Simulation summary

crystal & system & functional & remark & thermochemical reaction threshold ΔE(0 K) [eV] \\
\hline
gas-phase dissociative electron attachment e⁻ + BCl2(SMe) → BCl2⁻ + SMe & - & ωB97M-V//ωB97X-D3(BJ) & not checked against measurements & 3.06 \\
gas-phase dissociative ionization e⁻ + GaMe3(NHMe2) → GaMe2(NHMe2) + CH3⁺ + 2 e⁻ & - & PBE0-D3(BJ)//ωB97X-D3(BJ) & not checked against measurements & 13.24 \\
gas-phase dissociative electron attachment e⁻ + PGMEA → CH3OCH2C(CH3)OC(O)CH3 + H⁻ & parent molecule: 1-methoxy-2-propyl acetate & B2GP-PLYP-D3(BJ)//ωB97X-D3(BJ) & not checked against measurements & 3.60 \\
dissociative electron attachment to gas-phase TaF5(THF) yielding TaF5⁻ and tetrahydrofuran & thf: tetrahydrofuran & ωB97M-V//ωB97X-D3(BJ) & not checked against measurements & 0.14 \\
gas-phase dissociative ionization e⁻ + GaMe3(NMe3) → GaMe3⁺ + NMe3 + 2 e⁻ & - & PBE0-D3(BJ)//ωB97X-D3(BJ) & not checked against measurements & 9.27 \\
gas-phase dissociative ionization e⁻ + TaMeCl → TaMe⁺ + Cl + 2 e⁻ & - & r2SCAN-D4//ωB97X-D3(BJ) & not checked against measurements; a ground state's spin is unsure & 11.73 \\
ionizing collision of an electron with a free IrO2F2 molecule producing IrOF2 + O⁺ + 2e & - & B2GP-PLYP-D3(BJ)//ωB97X-D3(BJ) & not checked against measurements; spin-contaminated & 16.76 \\
the gas-phase dissociative electron attachment e⁻ + SiMe2F → SiMeF⁻ + CH3 & - & r2SCAN-D4//ωB97X-D3(BJ) & not checked against measurements & 1.89 \\
the gas-phase dissociative ionization e⁻ + Nb(NtBu)(NEt2)3 → Nb(NtBu)(NEt2)2 + NEt2⁺ (rearranged) + 2 e⁻ & - & B2GP-PLYP-D3(BJ)//ωB97X-D3(BJ) & not checked against measurements & 8.82 \\
electron-induced breakup of a free RuH3 molecule into structurally rearranged RuH2⁺, a neutral hydrogen atom and 2 outgoing electrons & - & ωB97M-V//ωB97X-D3(BJ) & not checked against measurements & 9.82 \\
the gas-phase ion-pair formation e⁻ + Ga(C5Me5) → Ga⁺ + C5Me5⁻ + e⁻ & - & ωB97M-V//ωB97X-D3(BJ) & not checked against measurements & 7.99 \\
gas-phase ion-pair formation e⁻ + GeMe3(NEt2) → GeMe2(NEt2)⁺ + CH3⁻ + e⁻ & - & PBE0-D3(BJ)//ωB97X-D3(BJ) & not checked against measurements & 8.81 \\
gas-phase ion-pair formation e⁻ + 4-NCC6H4NH2 → C6H6N⁺ (SMILES Nc1cc[c]cc1) + CN⁻ + e⁻ & parent molecule: 4-aminobenzonitrile & ωB97M-V//ωB97X-D3(BJ) & not checked against measurements & 9.56 \\
gas-phase dissociative electron attachment e⁻ + MoCpCl2 → MoCpCl + Cl⁻ & - & B2GP-PLYP-D3(BJ)//ωB97X-D3(BJ) & not checked against measurements & 0.28 \\
dissociative electron attachment to gas-phase AsO2Cl yielding AsOCl⁻ + O & - & CCSD(T)//ωB97X-D3(BJ) & not checked against measurements & 1.25 \\
gas-phase dissociative ionization e⁻ + Mo(NtBu)2Cl2 → Mo(NtBu)2Cl + Cl⁺ + 2 e⁻ & - & ωB97M-V//ωB97X-D3(BJ) & not checked against measurements & 17.10 \\
reaction SeF5(g) + e⁻ → SeF4(g) + F⁻(g) & - & r2SCAN-D4//ωB97X-D3(BJ) & not checked against measurements & -1.75 \\
dissociative electron attachment to gas-phase CuHCl yielding CuCl⁻ + H & - & CCSD(T)//ωB97X-D3(BJ) & not checked against measurements & 0.05 \\
gas-phase dissociative electron attachment e⁻ + InMe(NHtBu) → InMe + NHtBu⁻ & - & ωB97M-V//ωB97X-D3(BJ) & not checked against measurements & 0.64 \\
the gas-phase dissociative ionization e⁻ + SiCl3(OtBu) → SiCl2(OtBu) + Cl⁺ + 2 e⁻ & - & PBE0-D3(BJ)//ωB97X-D3(BJ) & not checked against measurements & 17.65 \\
gas-phase NH2⁺ formation via e⁻ + SnF3(NH2) → SnF3 + NH2⁺ + 2e⁻ & - & r2SCAN-D4//ωB97X-D3(BJ) & not checked against measurements & 13.94 \\
gas-phase dissociative electron attachment e⁻ + MoO2(OMe)2 → MoO(OMe)2 + O⁻ & - & PBE0-D3(BJ)//ωB97X-D3(BJ) & not checked against measurements; a ground state's spin is unsure & 5.19 \\
electron-induced heterolysis Hf(NH2)2 → Hf(NH2)⁺ + NH2⁻ in the gas phase & - & ωB97M-V//ωB97X-D3(BJ) & not checked against measurements; the spin-orbit correction may lower a closed shell slightly too much; spin-contaminated & 10.00 \\
electron-impact fragmentation of GeClI gas into the cation GeCl⁺ and the atomic anion I⁻ & - & CCSD(T)//ωB97X-D3(BJ) & not checked against measurements & 7.12 \\
gas-phase dissociative ionization e⁻ + GaMe2(NC4H8) → GaMe(NC4H8)⁺ + CH3 + 2 e⁻ & ligand: pyrrolidino & r2SCAN-D4//ωB97X-D3(BJ) & not checked against measurements & 9.06 \\
the gas-phase ion-pair formation e⁻ + SiH2(vinyl) → SiH(vinyl)⁺ + H⁻ + e⁻ & - & B2GP-PLYP-D3(BJ)//ωB97X-D3(BJ) & not checked against measurements & 10.38 \\
gas-phase dissociative ionization e⁻ + nPrSH → CH3CH2CH2S⁺ (rearranged) + H + 2 e⁻ & parent molecule: 1-propanethiol & ωB97M-V//ωB97X-D3(BJ) & not checked against measurements & 10.55 \\
gas-phase dissociative ionization e⁻ + AlHMeCl → AlHCl + CH3⁺ + 2 e⁻ & - & PBE0-D3(BJ)//ωB97X-D3(BJ) & not checked against measurements & 13.37 \\
gas-phase dissociative electron attachment e⁻ + TeH(SMe) → Te(SMe) + H⁻ & - & r2SCAN-D4//ωB97X-D3(BJ) & not checked against measurements & 1.75 \\
gas-phase dissociative electron attachment e⁻ + GeMe(SiH3) → GeMe⁻ + SiH3 & - & PBE0-D3(BJ)//ωB97X-D3(BJ) & not checked against measurements & 1.52 \\
ionizing collision of an electron with a free ScCl3(CO) molecule producing ScCl2(CO) + Cl⁺ + 2e & - & r2SCAN-D4//ωB97X-D3(BJ) & not checked against measurements & 17.67 \\
gas-phase dissociative ionization e⁻ + TaF4(NHtBu) → TaF4 + NHtBu⁺ (rearranged) + 2 e⁻ & - & r2SCAN-D4//ωB97X-D3(BJ) & not checked against measurements & 8.95 \\